DFT results

According to Boltzmann transport with scattering in proportion to the density of states (r²SCAN's bands fitted to HSE06's, with spin-orbit coupling), Al2Ga2Au3CuTe8 [P-4] (temperature: 600, bands: hse06, doping: 19) has an n-type Seebeck coefficient S (10¹⁹ cm⁻³, 600 K, DOS-proportional scattering) of -50 uV/K and a thermopower at 600 K for 10¹⁹ cm⁻³ hole doping with a scattering rate proportional to the density of states of 249 uV/K.
At the Boltzmann transport with scattering in proportion to the density of states (r²SCAN's bands fitted to HSE06's, with spin-orbit coupling) level, 2H-WTe2 [P63/mmc] (temperature: 600, bands: hse06, doping: 19) shows an n-type Seebeck coefficient S (10¹⁹ cm⁻³, 600 K, DOS-proportional scattering) of -425 uV/K and a thermopower at 600 K for 10¹⁹ cm⁻³ hole doping with a scattering rate proportional to the density of states of 307 uV/K.
At the Boltzmann transport with scattering in proportion to the density of states (r²SCAN's bands fitted to HSE06's, with spin-orbit coupling) level, BiSb3Te6 [R-3m] (temperature: 600, bands: hse06, doping: 19) shows an n-type Seebeck coefficient S (10¹⁹ cm⁻³, 600 K, DOS-proportional scattering) of -127 uV/K and a thermopower at 600 K for 10¹⁹ cm⁻³ hole doping with a scattering rate proportional to the density of states of -15 uV/K.